Computed values

crystal	symmetry	system	method	remark	result
InAlP2	P-4m2	Al-site Ru	r2SCAN with HSE06 band edges	-	zero-phonon line for electron capture in charge state +1 1.38 eV; structural relaxation energy after a defect of charge +1 captures an electron 0.23 eV; mean phonon energy of the q → q − 1 electron-capture transition with q = +1 31 meV; lower-bound estimate of the Huang–Rhys parameter S for electron trapping in charge state +1 7.5; classical NMP barrier (e⁻ capture, initial charge state +1) 1.40 eV; PL band width W(300 K) for electron capture by the +1 state 0.27 eV
aluminum nitride (AlN)	P6_3mc	O interstitial at the c-screw threading dislocation, Burgers vector b = [0001], ξ ∥ [0001], most stable core structure found, defect spacing of 10.0 Å along the dislocation line	dielectric-dependent r2SCAN hybrid on r2SCAN geometries	the same calculation in r2SCAN missed its lab check in Si	E_b to the dislocation (q = 0, E_b > 0 attractive) 6.44 eV
amorphous oxide with a metal composition of In:Ga:Zn = 1:4:1	-	O atom (neighbours Ga at 1.84 Å (which has 4 O), Ga at 1.86 Å (4 O), Ga at 2.05 Å (5 O), In at 2.50 Å (7 O)), melt-quench model no. 5, without defects	r2SCAN meta-GGA	not checked against measurements; a learned potential made the glass	O 1s binding energy shift in the initial-state approximation, relative to the O mean in the pristine film 0.50 eV
amorphous oxide with a metal composition of In:Ga:Zn = 2:1:3	-	O atom (bonded to 1 In, 1 Ga and 1 Zn; 2.87 Å from the defect) at an O vacancy (charge 0; the missing O was bonded to 2 In, 1 Ga and 1 Zn; nearest metals In at 2.3 Å, In at 2.4 Å, Zn at 2.5 Å, Ga at 3.0 Å and Zn at 3.2 Å)	r2SCAN meta-GGA	not checked against measurements; a learned potential made the glass; with the core hole its sign may differ	O 1s binding energy shift in the initial-state approximation, relative to the O mean in the pristine film -0.18 eV; initial-state chemical shift of the O 1s XPS binding energy from the same atom's defect-free value -0.04 eV
perovskite superlattice with SrTiO3 and BaZrO3 layered parallel to the (111) plane	-	alternating 1 and 1 cation layers, zero stress, space group I-4, pseudocubic axes with a ≤ b ≤ c	PBEsol on r2SCAN+rVV10 geometries	not checked against measurements; its symmetry isn't settled	mean Born dynamical charge of oxygen in the a direction -3.08 e; average O Born charge Z* parallel to b -3.08 e; mean cc component of the Born effective charge tensor of O -3.10 e
BSG (Si30B8O72, B:Si = 4:15)	-	reaction Si-O + H2 → Si-H + H-O of one molecule with one Si-O bond, single representative site in the absence of the molecule, bond length 1.63 Å, bond angle 124° at O, nearest neighbors 4 O for the attacked Si and 2 Si for the leaving O	r2SCAN+rVV10	the glass is a bond-switching model	Bader charge on the attacked Si atom 3.25 e; q_Bader(leaving O) -1.63 e
(111) face of bare iridium	-	ordered monolayer of the phosphonic acid C11H25O4P (R-PO(OH)2 → RPO3H* + ½ H2, R = 11-hydroxyundecyl), molecules packed at 4.49 per nm², 2 to a cell	optB88-vdW on rev-vdW-DF2 geometries	not checked against measurements; noisy by about 0.05 eV	bare-surface work function Φ_0 5.77 eV
interstitial P atom just below the stepped (211) surface of rhodium	-	P coverage of 1.4 atoms/nm², most favorable site 2.15 to 4.3 Å beneath the surface	r2SCAN+rVV10 on rescaled rev-vdW-DF2 geometries	the same calculation in rev-vdW-DF2 missed its lab check on pure metals; the slab may have a lower magnetic state; a host atom moved far off its site; metastable, as a structure with a displaced host atom lies lower	reaction energy ΔE for PH3(g) → absorbed P + 3/2 H2(g) (ΔE < 0 exothermic) 0.39 eV; energy relative to adsorbed P 3.44 eV
abstraction reaction Ta(CH3)3Cl2 + O → Ta(CH2)(CH3)2Cl2 + OH in the gas phase	-	-	transition-state theory with Eckart tunneling on ωB97M-V//ωB97X-D3(BJ)	not checked against measurements; in ωB97M-V at 300 °C it's limited by collisions, so only an upper bound; overstated, as the saddle lies below the reactants; the pair may be trapped as a complex	log₁₀ reaction probability per collision (100 °C, high-pressure limit) 0.0; log₁₀ reaction probability per collision (200 °C, high-pressure limit) 0.0; log₁₀ reaction probability per collision (300 °C, high-pressure limit) 0.0; log₁₀ reaction probability per collision (400 °C, high-pressure limit) 0.0
wurtzite Al0.67Sc0.33N(0001) capacitor with short-circuited Pt(111) electrodes	-	8 cation planes thick, ordered alloy with zigzag chains of the rarer cation, fcc Pt strained to fit the film, abrupt single-domain model, with Ga in place of all the outermost cations at its top interface, at the top electrode	RPBE on r2SCAN+rVV10 geometries	the same calculation in r2SCAN+rVV10 missed its lab check; includes any change in the interface's bonding	change in electron barrier height on polarisation reversal (pointing away from the electrode minus towards it) -0.60 eV
fourth intermediate in the aqueous cleavage of the Si-N bond of Si(NH2)(OH)2-NH2 (a cluster model of silicon nitride) by OH⁻	-	3 further explicit waters, etchant at 1 mol/L, associative path; at this point: adduct	ωB97M-V/SMD//B3LYP-D4	-	Si-N Wiberg bond order (bond to the leaving group) 0.29
beta-silicon nitride	-	N-site S, N 2c site on the threefold axis, +1 charge state	r2SCAN + T-matrix	not checked against measurements; the defect's scattering is probably a little low; a charged defect's resonance can depend on the cell's size; this method makes the pure crystal's conductivity far too high	f_res,min from the phonon scattering phase shifts, sharp or broad resonance 5.2 THz